DFT-r2SCAN predicts that CaSc2O4 (Fd-3m) has a root-mean-square displacement of Ca along one axis at 0 K of 0.045 angstrom, a root-mean-square displacement of Sc along one axis at 0 K of 0.041 angstrom and a root-mean-square displacement of O along one axis at 0 K of 0.055 angstrom.
r2SCAN+U predicts that V2OF4 (C2/c) has a root-mean-square displacement of V along one axis at 0 K of 0.039 angstrom, a root-mean-square displacement of O along one axis at 0 K of 0.059 angstrom and a root-mean-square displacement of F along one axis at 0 K of 0.060 angstrom.
r2SCAN+U predicts that CsMnF4·2H2O (C2/c) has a root-mean-square displacement of Cs along one axis at 0 K of 0.051 angstrom, a root-mean-square displacement of Mn along one axis at 0 K of 0.048 angstrom, a root-mean-square displacement of O along one axis at 0 K of 0.077 angstrom, a root-mean-square displacement of H along one axis at 0 K of 0.137 angstrom and a root-mean-square displacement of F along one axis at 0 K of 0.074 angstrom.
DFT-r2SCAN predicts that NaBa3IrO6 (R-3c) has a root-mean-square displacement of Na along one axis at 0 K of 0.061 angstrom, a root-mean-square displacement of Ba along one axis at 0 K of 0.036 angstrom, a root-mean-square displacement of Ir along one axis at 0 K of 0.027 angstrom and a root-mean-square displacement of O along one axis at 0 K of 0.059 angstrom.
DFT-r2SCAN gives perovskite caesium calcium hydride a root-mean-square displacement of Cs along one axis at 0 K of 0.047 angstrom, a root-mean-square displacement of Ca along one axis at 0 K of 0.054 angstrom and a root-mean-square displacement of H along one axis at 0 K of 0.163 angstrom.
r2SCAN+U gives CoSb2O6 (P-31m) a root-mean-square displacement of Co along one axis at 0 K of 0.043 angstrom, a root-mean-square displacement of Sb along one axis at 0 K of 0.029 angstrom and a root-mean-square displacement of O along one axis at 0 K of 0.052 angstrom.
r2SCAN+rVV10 gives Ca4As2Te (Fd-3m) a root-mean-square displacement of Ca along one axis at 0 K of 0.056 angstrom, a root-mean-square displacement of As along one axis at 0 K of 0.047 angstrom and a root-mean-square displacement of Te along one axis at 0 K of 0.046 angstrom.
DFT-r2SCAN predicts that CaSnO3 (Pnma) has a root-mean-square displacement of Ca along one axis at 0 K of 0.048 angstrom, a root-mean-square displacement of Sn along one axis at 0 K of 0.029 angstrom and a root-mean-square displacement of O along one axis at 0 K of 0.057 angstrom.
DFT-r2SCAN gives yttrium sesquisulfide (Pnma) a root-mean-square displacement of Y along one axis at 0 K of 0.039 angstrom and a root-mean-square displacement of S along one axis at 0 K of 0.050 angstrom.
DFT-r2SCAN gives CuGa5O8 (F-43m) a root-mean-square displacement of Cu along one axis at 0 K of 0.051 angstrom, a root-mean-square displacement of Ga along one axis at 0 K of 0.037 angstrom and a root-mean-square displacement of O along one axis at 0 K of 0.051 angstrom.
DFT-r2SCAN gives MgCdSi2P4 (I-4) a root-mean-square displacement of Mg along one axis at 0 K of 0.060 angstrom, a root-mean-square displacement of Cd along one axis at 0 K of 0.044 angstrom, a root-mean-square displacement of Si along one axis at 0 K of 0.048 angstrom and a root-mean-square displacement of P along one axis at 0 K of 0.049 angstrom.
DFT-r2SCAN predicts that Bi2(SeO3)2(SeO4) (C2/c) has a root-mean-square displacement of Bi along one axis at 0 K of 0.036 angstrom, a root-mean-square displacement of Se along one axis at 0 K of 0.040 angstrom and a root-mean-square displacement of O along one axis at 0 K of 0.069 angstrom.